Simulation summary

With r2SCAN, we obtain for LiSr2AgO4 in P4/mmm (+3% uniaxial strain along [001], other dimensions held) (remark: without LO-TO splitting) a maximum zone-center phonon frequency (no LO-TO splitting) of 584 1/cm. With MACE-MPA-0 (machine-learned potential), we obtain for tetragonal Sc-Fe-Pd compound Sc2FePd in P4/mmm, no. 123 an atomic volume of 16.5 Å³/atom. With PBEsol+DMFT, we obtain for NbO in Pm-3m (+3% biaxial strain in the (110) plane) a theoretical E_gap of 0.00 eV. As measured, unstrained NbO (NaCl type, Pm-3m) has a band gap of 0 eV (a metal, no gap). Calculations on orthorhombic Mn-Fe-In compound MnFe2In3 in Cmmm, no. 65 with LDA yield a theoretical E_gap of 0.00 eV.